{"compound": "KCO2H", "space_group": "Cmcm", "system": "(010) facet, 10.2 Å thick", "method": "HSE06", "calculated smallest valence-to-conduction band gap at the same k-point [eV]": 5.869}
{"compound": "Ir2Al8Ge", "space_group": "C2/m", "system": "Sn substituting for Al (15-fold site), 4.17% Sn", "method": "HSE06", "DOS near EF (about ±0.4 eV) [states/eV per atom]": 0.188}
{"compound": "Sc3IrRh2Sn3", "space_group": "P-62m", "method": "PET-OMAD-S (machine-learned potential)", "atomic volume [Å3/atom]": 18.4}
{"compound": "ScAuSi", "space_group": "P-6m2", "system": "(11-20) surface, 6.3 Å film", "method": "PET-MAD-S 1.6 (machine-learned potential)", "specific surface energy [J/m²]": 1.50}
{"compound": "GeSi15", "space_group": "Amm2", "system": "neutral He interstitial (He_i), 32 atoms per supercell", "method": "PBE0@PBE", "calculated maximum bandgap in the neighbourhood of the Fermi energy [eV]": 1.731, "calculated HOMO-LUMO energy gap ΔEHL [eV]": 1.731}
{"compound": "Rb2Tl4TaNbSe8", "space_group": "P-42m", "method": "PBEsol", "remark": "doubtful: the cell and its end members may not have kept one structure", "excess enthalpy over a mechanical mixture of I-42m RbTl2NbSe4 and I-42m RbTl2TaSe4 [meV/atom]": 0.063}
{"compound": "MoAlN2", "space_group": "P3m1", "method": "HSE06", "DOS near EF (about ±0.4 eV) [states/eV per atom]": 0.508}
{"compound": "MnFe2Al3", "space_group": "P4/mmm", "system": "(101) facet, 10.8 Å thick", "method": "PBEsol", "work function [eV]": 4.09}
{"compound": "Y6Rh5Cu", "space_group": "Cmmm", "system": "(010) facet, 7.2 Å thick", "method": "PBEsol", "specific surface energy [J/m²]": 1.41}
{"compound": "Ti2PtCu", "space_group": "P4/mmm", "system": "neutral C interstitial, 32-atom cell", "method": "r2SCAN", "DOS near EF (about ±0.4 eV) [states/eV per atom]": 0.991}
{"compound": "In3Ga5As8", "space_group": "Fmm2", "system": "neutral Ga-on-In antisite (site 2 of 2), 32-atom cell, from the pure elements", "method": "SevenNet-l3i5 (machine-learned potential)", "formation energy E_f [eV]": -0.18}
{"compound": "RbKBi2O4", "space_group": "C2", "system": "(100) surface, 6.5 Å film", "method": "r2SCAN", "specific surface energy [J/m²]": 0.44}